DFT results

HSE06 on r²SCAN geometries run on a-InGaZnO₄ (low density, 5.53 g/cc), Zn atom (bonded to 4 O; 3.09 Å from the defect) at interstitial H (charge -1; as H on metal; nearest metals Ga at 1.6 Å, Zn at 2.0 Å, Ga at 2.6 Å, Zn at 3.1 Å and In at 3.2 Å) (remark: such values missed their lab check; a learned potential made the glass; usually not the lowest form at this charge) finished: quadrupole coupling C_Q of ⁶⁷Zn = 19.0 MHz